Calculated properties

FeCoCd in P63/mmc
functional: RPA@PBEsol
remark: doubtful: it includes the strain energy of another functional's geometry
E$_{f}$: 0.31 eV/atom

Ca2Ir4ZnSi3 in P-4m2
functional: PBEsol
density of electronic states g(E) within roughly 0.2 eV on either side of the Fermi level: 0.316 states/eV per atom
Hill shear modulus: 56.05 GPa
Young's modulus E in the Hill approximation: 150.8 GPa
elastic stiffness constant C$_{11}$: 238.7 GPa
elastic stiffness constant C$_{12}$: 111.9 GPa
elastic stiffness constant C$_{13}$: 132.4 GPa

tetragonal Pt$_{4}$CoCuAl$_{6}$ in I4/mmm, (001)-plane biaxial strain: +1%
functional: r2SCAN
density of electronic states g(E) within roughly 0.4 eV on either side of the Fermi level: 0.341 states/eV per atom
ΔE vs. the undeformed cell: 1.191 meV/atom
average in-plane stress (σ$_{xx}$ + σ$_{yy}$)/2 (tensile > 0): 1.585 GPa

tetragonal VRh in P4/mmm, [110]–[001] shear strain: +3.38%
functional: r2SCAN
calculated energy gap: 0.00 eV

C20H16Br2 in P-1, +1.6% biaxial strain in the (001) plane
functional: rVV10
hole effective mass (harmonic mean over directions): 3.923 mₑ
ΔE vs. the undeformed cell: 0.316 meV/atom
average in-plane stress (σ$_{xx}$ + σ$_{yy}$)/2 (tensile > 0): 0.317 GPa

tetragonal Pb$_{5}$Sn$_{3}$ in P4/mmm
functional: PBEsol
volume per atom: 28.7 Å³/atom

tetragonal SnPb$_{9}$Si$_{2}$ in P$\bar{4}$m2
functional: HSE06
density of electronic states g(E) within roughly 0.4 eV on either side of the Fermi level: 0.185 states/eV per atom

hexagonal Ba$_{2}$PdNiSb$_{2}$ in P$\bar{6}$m2, (0001)-plane biaxial strain: +2.4%
functional: HSE06
calculated energy gap: 0.00 eV